Relaxed structures from a DFT study of Ru on Si's site at the 30° Shockley partial in Si (Fd-3m)

They can include metastable forms and reference structures, such as a clean host or a free molecule. Learned potentials proposed many of the starting structures, and made any amorphous part.

The defect in the dipole's cell (RuSi575, charge -2), relaxed in r2SCAN:
576
Lattice="20.5541 -18.8822 0.9265 19.5229 18.8822 -0.7957 0 0 15.3992" pbc="T T T"
Si 11.989 9.037 -0.319
Si 27.573 9.812 -0.258
Si 16.499 5.891 -0.15
Si 25.391 6.663 -0.161
Si 25.365 9.012 -0.179
Si 14.23 9.818 -0.207
Si 14.25 12.186 -0.191
Si 16.551 3.534 -0.081
Si 23.236 3.527 -0.056
Si 23.178 5.88 -0.117
Si 18.726 6.67 -0.12
Si 18.705 9.027 -0.14
Si 20.93 9.808 -0.133
Si 20.936 12.165 -0.11
Si 23.157 12.949 -0.133
Si 16.492 12.964 -0.123
Si 16.544 15.326 -0.054
Si 23.19 15.306 -0.071
Si 21.026 2.741 -0.037
Si 18.79 16.111 -0.027
Si 12.378 -0.412 0.142
Si 18.917 -0.397 0.087
Si 14.549 0.39 0.071
Si 21.122 0.387 0.074
Si 12.421 -2.781 0.266
Si 25.779 -2.726 0.271
Si 28.091 -6.648 0.408
Si 10.288 -6.04 0.435
Si 10.283 -3.731 0.435
Si 30.319 -5.812 0.509
Si 30.337 -3.423 0.459
Si 8.049 -6.737 0.556
Si 5.876 -2.774 0.669
Si 32.61 -2.704 0.74
Si 5.949 -0.392 0.844
Si 32.74 -0.33 0.926
Si 3.784 0.41 0.933
Si 39.518 -0.402 1.069
Si 37.317 0.397 1.117
Si 4.061 2.765 1.157
Si 6.33 3.532 1.239
Si 6.375 5.898 1.317
Si 33.07 3.573 1.417
Si 33.124 5.913 1.467
Si 8.624 6.654 1.517
Si 28.715 6.69 1.62
Si 28.693 9.031 1.636
Si 10.872 9.854 1.578
Si 9.184 -0.626 1.716
Si 30.972 2.512 1.708
Si 10.949 2.696 1.68
Si 13.135 5.884 1.68
Si 26.515 5.878 1.75
Si 15.354 9.036 1.732
Si 13.173 3.519 1.763
Si 26.573 3.524 1.813
Si 19.845 5.881 1.814
Si 15.366 6.673 1.758
Si 22.064 6.662 1.807
Si 22.039 9.016 1.788
Si 17.587 9.815 1.78
Si 24.256 9.796 1.753
Si 24.253 12.145 1.773
Si 17.6 12.176 1.803
Si 19.832 12.957 1.822
Si 17.683 2.745 1.867
Si 24.366 2.743 1.867
Si 19.901 3.526 1.875
Si 19.879 15.316 1.89
Si 22.107 16.108 1.876
Si 15.598 -0.4 2.044
Si 22.281 -0.396 1.988
Si 11.244 0.368 2.037
Si 17.803 0.391 2.009
Si 24.486 0.389 1.962
Si 17.954 -16.113 2.085
Si 20.182 -15.319 2.069
Si 20.237 -12.96 2.146
Si 20.184 -3.533 2.116
Si 15.725 -2.755 2.13
Si 22.401 -2.75 2.125
Si 29.059 -0.194 2.074
Si 15.808 -12.17 2.197
Si 22.468 -12.173 2.164
Si 15.818 -9.82 2.225
Si 22.492 -9.81 2.195
Si 18.033 -9.028 2.19
Si 24.725 -9.024 2.244
Si 18.016 -6.675 2.179
Si 24.726 -6.656 2.226
Si 13.569 -5.91 2.242
Si 20.233 -5.888 2.171
Si 13.527 -3.556 2.192
Si 26.955 -3.471 2.228
Si 11.387 -9.075 2.348
Si 26.958 -5.847 2.304
Si 9.169 -2.886 2.326
Si 29.185 -2.592 2.318
Si 29.199 -9.845 2.402
Si 11.375 -6.737 2.37
Si 31.44 -6.645 2.464
Si 6.943 -5.962 2.499
Si 6.961 -3.622 2.543
Ru 31.23 0.367 2.46
Si 33.684 -5.878 2.642
Si 33.713 -3.508 2.691
Si 7.253 0.366 2.692
Si 35.972 -2.744 2.79
Si 2.71 -0.405 2.85
Si 0.519 0.401 2.897
Si 36.089 -0.371 2.983
Si 33.889 0.475 3.037
Si 7.476 2.708 3.147
Si 34.183 2.803 3.298
Si 32.018 6.691 3.412
Si 9.747 3.436 3.535
Si 29.837 3.612 3.506
Si 9.752 5.829 3.476
Si 29.796 5.94 3.535
Si 11.99 9.038 3.53
Si 11.987 6.656 3.577
Si 14.227 9.828 3.641
Si 27.587 9.798 3.586
Si 14.319 2.737 3.729
Si 27.671 2.749 3.75
Si 16.495 5.886 3.699
Si 23.188 5.879 3.729
Si 18.722 6.667 3.729
Si 25.401 6.666 3.679
Si 18.705 9.026 3.707
Si 25.371 9.016 3.667
Si 20.931 9.808 3.714
Si 14.24 12.2 3.654
Si 20.942 12.166 3.735
Si 23.166 12.95 3.713
Si 16.483 12.973 3.722
Si 21.033 2.742 3.809
Si 16.545 3.527 3.77
Si 23.243 3.524 3.787
Si 16.527 15.337 3.786
Si 23.212 15.309 3.772
Si 18.771 16.116 3.821
Si 18.959 -0.395 3.926
Si 25.52 -0.391 3.94
Si 21.163 0.388 3.91
Si 27.694 0.383 3.891
Si 21.269 -16.113 3.987
Si 16.87 -15.304 4.032
Si 23.512 -15.319 4.014
Si 19.058 -2.75 4.031
Si 12.227 -0.43 4.046
Si 14.439 0.386 3.951
Si 16.914 -12.953 4.103
Si 23.573 -12.959 4.091
Si 19.131 -12.167 4.079
Si 19.146 -9.812 4.111
Si 21.368 -9.029 4.116
Si 21.353 -6.673 4.104
Si 16.9 -5.895 4.105
Si 23.577 -5.892 4.133
Si 16.85 -3.541 4.054
Si 23.536 -3.536 4.071
Si 12.415 -2.777 4.122
Si 25.753 -2.736 4.11
Si 25.816 -12.182 4.158
Si 12.505 -9.857 4.241
Si 25.844 -9.813 4.182
Si 14.707 -9.04 4.16
Si 14.691 -6.689 4.154
Si 28.083 -9.027 4.298
Si 28.095 -6.645 4.254
Si 10.245 -5.921 4.291
Si 10.225 -3.559 4.297
Si 30.336 -3.426 4.288
Si 8.047 -6.736 4.405
Si 30.329 -5.815 4.355
Si 5.917 -2.794 4.509
Si 32.613 -2.698 4.627
Si 6.129 -0.431 4.63
Si 3.922 0.392 4.733
Si 30.819 0.605 4.832
Si 39.437 -0.393 4.915
Si 37.222 0.402 4.949
Si 32.892 -0.36 5.01
Si 4.081 2.757 4.994
Si 6.344 3.523 5.072
Si 6.384 5.892 5.157
Si 33.102 3.606 5.253
Si 33.124 5.939 5.324
Si 30.902 2.85 5.422
Si 8.63 6.653 5.361
Si 10.874 9.853 5.428
Si 10.923 2.681 5.544
Si 13.127 5.873 5.532
Si 28.71 6.69 5.495
Si 28.692 9.031 5.501
Si 13.159 3.504 5.617
Si 26.504 5.892 5.606
Si 15.361 6.665 5.606
Si 15.353 9.03 5.575
Si 22.039 9.014 5.635
Si 17.587 9.813 5.625
Si 24.256 9.793 5.601
Si 24.25 12.142 5.625
Si 17.603 12.175 5.641
Si 17.687 2.745 5.712
Si 24.351 2.744 5.726
Si 19.904 3.526 5.721
Si 26.551 3.542 5.654
Si 19.848 5.881 5.66
Si 22.066 6.661 5.651
Si 19.836 12.957 5.665
Si 19.886 15.316 5.724
Si 22.116 16.109 5.712
Si 15.632 -0.401 5.85
Si 28.919 -0.352 5.798
Si 17.828 0.392 5.83
Si 17.937 -16.117 5.938
Si 20.168 -15.322 5.925
Si 22.242 -0.398 5.874
Si 24.434 0.39 5.857
Si 20.228 -12.963 5.996
Si 15.812 -12.161 6.044
Si 22.458 -12.175 6.015
Si 22.483 -9.815 6.045
Si 18.033 -9.027 6.041
Si 18.013 -6.674 6.033
Si 20.23 -5.89 6.023
Si 13.534 -3.56 6.04
Si 20.179 -3.535 5.969
Si 15.731 -2.756 5.971
Si 22.395 -2.752 5.977
Si 11.092 0.348 5.987
Si 15.818 -9.813 6.077
Si 24.716 -9.033 6.095
Si 24.712 -6.671 6.074
Si 13.574 -5.914 6.083
Si 26.914 -3.512 6.07
Si 29.139 -2.683 6.148
Si 29.201 -9.844 6.249
Si 11.387 -9.079 6.169
Si 11.378 -6.741 6.17
Si 26.942 -5.877 6.15
Si 31.443 -6.645 6.314
Si 9.144 -2.877 6.303
Si 6.938 -5.965 6.352
Si 6.944 -3.627 6.42
Si 33.687 -5.878 6.503
Si 33.721 -3.505 6.565
Si 2.757 -0.401 6.634
Si 7.096 0.394 6.641
Si 35.987 -2.752 6.657
Si 0.557 0.4 6.685
Si 36.15 -0.389 6.905
Si 9.143 -0.623 6.956
Si 33.943 0.416 7.004
Si 7.448 2.725 7.015
Si 34.148 2.779 7.152
Si 9.745 5.835 7.329
Si 32.021 6.715 7.271
Si 9.732 3.445 7.39
Si 29.843 3.562 7.406
Si 29.818 5.913 7.407
Si 11.984 6.655 7.427
Si 11.991 9.035 7.378
Si 27.573 9.811 7.433
Si 16.501 5.888 7.546
Si 25.388 6.668 7.533
Si 25.364 9.016 7.519
Si 14.232 9.817 7.488
Si 14.255 12.186 7.499
Si 14.332 2.737 7.576
Si 27.655 2.766 7.585
Si 16.553 3.532 7.617
Si 23.231 3.529 7.641
Si 23.176 5.881 7.582
Si 18.727 6.669 7.577
Si 18.706 9.027 7.554
Si 20.932 9.807 7.563
Si 20.938 12.164 7.584
Si 23.159 12.948 7.562
Si 16.499 12.959 7.57
Si 16.556 15.319 7.634
Si 23.192 15.305 7.622
Si 27.799 0.415 7.704
Si 21.022 2.742 7.663
Si 18.801 16.109 7.668
Si 21.283 -16.115 7.826
Si 12.38 -0.412 7.841
Si 18.912 -0.397 7.791
Si 25.601 -0.391 7.773
Si 14.552 0.389 7.771
Si 21.115 0.387 7.778
Si 16.85 -15.32 7.887
Si 23.524 -15.324 7.853
Si 23.578 -12.964 7.933
Si 19.124 -12.176 7.93
Si 16.842 -3.537 7.907
Si 23.532 -3.534 7.921
Si 19.05 -2.75 7.883
Si 16.902 -12.963 7.955
Si 25.82 -12.191 8.002
Si 19.142 -9.818 7.961
Si 25.844 -9.821 8.029
Si 14.704 -9.036 8.012
Si 21.366 -9.032 7.967
Si 14.681 -6.686 8.008
Si 21.353 -6.674 7.954
Si 16.892 -5.892 7.957
Si 23.579 -5.892 7.984
Si 12.422 -2.781 7.965
Si 25.755 -2.743 7.961
Si 12.489 -9.823 8.095
Si 28.082 -9.035 8.148
Si 28.086 -6.654 8.104
Si 10.288 -6.04 8.133
Si 10.284 -3.731 8.134
Si 30.321 -3.437 8.145
Si 30.322 -5.827 8.205
Si 8.049 -6.737 8.252
Si 5.878 -2.777 8.364
Si 32.595 -2.707 8.501
Si 5.951 -0.394 8.532
Si 3.788 0.41 8.616
Si 39.559 -0.405 8.747
Si 37.372 0.397 8.785
Si 32.808 -0.363 8.938
Si 4.064 2.765 8.852
Si 6.332 3.532 8.937
Si 6.376 5.897 9.015
Si 33.113 3.604 9.125
Si 33.127 5.943 9.175
Si 8.625 6.652 9.216
Si 28.698 6.722 9.328
Si 28.685 9.056 9.342
Si 10.875 9.847 9.277
Si 9.181 -0.625 9.413
Si 10.949 2.695 9.379
Si 30.902 2.877 9.367
Si 13.135 5.882 9.379
Si 15.358 9.028 9.425
Si 13.173 3.518 9.462
Si 26.551 3.543 9.513
Si 19.844 5.883 9.514
Si 26.504 5.896 9.453
Si 15.368 6.667 9.454
Si 22.064 6.664 9.507
Si 22.038 9.017 9.488
Si 17.591 9.81 9.476
Si 24.256 9.799 9.453
Si 24.252 12.148 9.472
Si 17.608 12.169 9.497
Si 19.838 12.953 9.519
Si 17.682 2.745 9.567
Si 24.351 2.746 9.571
Si 19.9 3.528 9.577
Si 19.891 15.31 9.584
Si 22.117 16.106 9.573
Si 15.597 -0.399 9.747
Si 22.263 -0.397 9.701
Si 28.82 -0.369 9.689
Si 11.242 0.367 9.736
Si 17.802 0.392 9.714
Si 24.463 0.392 9.678
Si 17.962 -16.116 9.779
Si 20.187 -15.319 9.767
Si 20.237 -12.961 9.843
Si 20.179 -3.534 9.818
Si 15.726 -2.753 9.83
Si 22.396 -2.751 9.828
Si 15.816 -12.161 9.898
Si 22.467 -12.177 9.862
Si 15.819 -9.812 9.926
Si 22.486 -9.817 9.894
Si 18.034 -9.027 9.89
Si 24.718 -9.036 9.943
Si 18.014 -6.674 9.879
Si 24.709 -6.673 9.925
Si 13.569 -5.907 9.942
Si 20.231 -5.889 9.872
Si 13.527 -3.554 9.892
Si 26.903 -3.519 9.927
Si 26.94 -5.883 10.004
Si 9.168 -2.886 10.024
Si 29.128 -2.698 10.01
Si 30.893 0.614 9.969
Si 29.2 -9.846 10.102
Si 11.386 -9.067 10.05
Si 11.374 -6.73 10.071
Si 31.448 -6.652 10.161
Si 6.944 -5.965 10.199
Si 6.96 -3.623 10.242
Si 33.7 -5.901 10.343
Si 33.744 -3.536 10.404
Si 7.248 0.365 10.389
Si 36.014 -2.771 10.493
Si 2.738 -0.407 10.539
Si 0.558 0.401 10.58
Si 36.298 -0.415 10.698
Si 34.13 0.384 10.767
Si 7.475 2.706 10.846
Si 34.198 2.762 10.998
Si 32.029 6.709 11.126
Si 9.746 3.434 11.234
Si 9.751 5.827 11.176
Si 11.991 9.035 11.231
Si 29.806 3.705 11.273
Si 29.789 6.014 11.259
Si 11.986 6.653 11.277
Si 14.234 9.809 11.337
Si 27.585 9.801 11.3
Si 14.318 2.738 11.43
Si 27.66 2.77 11.44
Si 16.494 5.886 11.399
Si 23.185 5.882 11.433
Si 18.722 6.668 11.43
Si 25.397 6.674 11.386
Si 18.705 9.026 11.408
Si 25.368 9.023 11.37
Si 20.931 9.809 11.415
Si 14.256 12.174 11.35
Si 20.943 12.167 11.437
Si 16.497 12.953 11.423
Si 23.167 12.951 11.414
Si 21.031 2.744 11.513
Si 16.544 3.528 11.47
Si 23.241 3.527 11.495
Si 16.554 15.312 11.491
Si 23.213 15.309 11.474
Si 18.794 16.107 11.52
Si 18.957 -0.393 11.633
Si 25.537 -0.391 11.643
Si 21.161 0.391 11.623
Si 27.716 0.403 11.602
Si 21.281 -16.113 11.681
Si 16.883 -15.317 11.731
Si 23.52 -15.318 11.711
Si 19.058 -2.748 11.733
Si 12.223 -0.429 11.747
Si 14.436 0.387 11.652
Si 16.915 -12.96 11.804
Si 23.577 -12.959 11.79
Si 19.134 -12.172 11.778
Si 19.145 -9.815 11.811
Si 21.368 -9.031 11.817
Si 21.352 -6.673 11.805
Si 16.902 -5.892 11.806
Si 23.578 -5.892 11.835
Si 16.85 -3.539 11.755
Si 23.531 -3.535 11.775
Si 12.414 -2.775 11.823
Si 25.752 -2.74 11.82
Si 25.818 -12.183 11.858
Si 12.507 -9.841 11.945
Si 25.845 -9.814 11.882
Si 14.711 -9.031 11.862
Si 14.692 -6.682 11.855
Si 28.084 -9.032 11.999
Si 28.094 -6.651 11.955
Si 10.243 -5.917 11.992
Si 10.223 -3.556 11.998
Si 30.345 -3.44 11.994
Si 8.045 -6.733 12.112
Si 30.333 -5.829 12.051
Si 5.918 -2.795 12.21
Si 32.641 -2.734 12.327
Si 6.129 -0.431 12.334
Si 3.921 0.391 12.44
Si 30.96 0.606 12.432
Si 39.531 -0.407 12.615
Si 33.027 -0.404 12.666
Si 37.356 0.398 12.658
Si 4.082 2.757 12.695
Si 6.344 3.522 12.772
Si 6.384 5.891 12.858
Si 33.14 3.598 12.957
Si 33.14 5.938 13.025
Si 30.938 2.852 13.111
Si 8.63 6.652 13.062
Si 10.873 9.853 13.128
Si 10.921 2.682 13.245
Si 13.126 5.873 13.234
Si 28.716 6.687 13.241
Si 28.694 9.031 13.218
Si 13.158 3.504 13.317
Si 26.507 5.895 13.308
Si 15.361 6.665 13.308
Si 15.353 9.028 13.28
Si 22.037 9.016 13.337
Si 17.587 9.811 13.329
Si 24.254 9.795 13.305
Si 24.248 12.144 13.329
Si 17.686 2.747 13.414
Si 24.36 2.745 13.429
Si 19.902 3.528 13.424
Si 26.559 3.547 13.369
Si 19.846 5.883 13.362
Si 22.064 6.663 13.355
Si 17.605 12.171 13.352
Si 19.837 12.955 13.369
Si 19.889 15.314 13.434
Si 22.118 16.109 13.418
Si 29.018 -0.334 13.46
Si 17.824 0.393 13.533
Si 17.964 -16.114 13.637
Si 20.188 -15.315 13.621
Si 15.629 -0.4 13.55
Si 22.268 -0.395 13.576
Si 24.473 0.392 13.575
Si 20.237 -12.957 13.696
Si 15.824 -12.158 13.744
Si 22.466 -12.169 13.715
Si 22.489 -9.809 13.745
Si 18.038 -9.025 13.742
Si 18.016 -6.672 13.734
Si 20.233 -5.887 13.725
Si 13.533 -3.559 13.741
Si 20.182 -3.532 13.671
Si 15.73 -2.755 13.672
Si 22.4 -2.749 13.683
Si 11.088 0.349 13.688
Si 15.822 -9.81 13.777
Si 24.722 -9.026 13.795
Si 24.72 -6.661 13.775
Si 13.574 -5.912 13.785
Si 26.931 -3.496 13.777
Si 11.387 -9.073 13.874
Si 11.377 -6.737 13.871
Si 26.954 -5.866 13.852
Si 29.169 -2.676 13.853
Si 29.201 -9.846 13.952
Si 31.443 -6.645 14.02
Si 9.143 -2.875 14.005
Si 6.936 -5.962 14.057
Si 6.942 -3.624 14.123
Si 33.699 -5.91 14.19
Si 33.743 -3.553 14.256
Si 36.003 -2.769 14.344
Si 7.092 0.394 14.347
Si 2.764 -0.402 14.353
Si 0.566 0.399 14.416
Si 36.249 -0.411 14.556
Si 34.084 0.414 14.614
Si 9.141 -0.622 14.66
Si 7.447 2.725 14.717
Si 34.18 2.777 14.864
Si 9.744 5.834 15.03
Si 32.027 6.706 14.972
Si 9.731 3.445 15.091
Si 29.852 5.835 15.119
Si 11.983 6.656 15.128
Si 29.927 3.454 15.184
Si 14.331 2.738 15.276
Si 27.695 2.763 15.276
Si 27.926 0.432 15.444
Si 21.285 -16.114 15.53
Si 25.693 -0.375 15.474
Si 16.869 -15.314 15.581
Si 23.526 -15.323 15.555
Si 23.58 -12.962 15.635
Si 19.132 -12.17 15.63
Si 16.842 -3.538 15.606
Si 23.551 -3.522 15.623
Si 19.05 -2.75 15.583
Si 16.912 -12.958 15.656
Si 25.821 -12.189 15.703
Si 19.149 -9.813 15.662
Si 25.846 -9.818 15.73
Si 14.704 -9.039 15.713
Si 21.372 -9.025 15.668
Si 14.682 -6.688 15.707
Si 21.363 -6.667 15.655
Si 16.892 -5.892 15.657
Si 23.589 -5.881 15.685
Si 12.491 -9.83 15.792
Si 28.082 -9.03 15.849
